Simulation summary

orthorhombic NbVB4 (Pmmm), (1,1) superlattice by DFT (PBEsol) => volume 8.4 Å3/atom
rhombohedral MgCrF6 (R-3) by HSE06 hybrid DFT => formation energy -3.03 eV atom⁻¹
trigonal Fe2Co (P-3m1), biaxially strained by +3% in the (0001) plane, cell otherwise fixed by DFT (PBEsol) (remark: without LO-TO splitting) => top zone-centre optical mode 278 1/cm
rhombohedral ordered Cd0.5Zn0.5S (R3m) by DFT (PBEsol) => calculated electronic band gap 1.24 eV
MgAg2GeTe4 (I-42m) by evGW@r2SCAN => calculated electronic band gap 1.04 eV
tetragonal Pd2PtSn (P4/mmm) by HISS => frequency of the lowest Γ-point optical mode (negative values denote imaginary frequencies) 96.38 1/cm
monoclinic GaIn2BP4 (Pm) by DFT (PBEsol) => volume 19.9 Å3/atom
Mo2NbSb (P42/mmc) by r2SCAN meta-GGA => resistivity ρ at 300 K 18.9 uOhm cm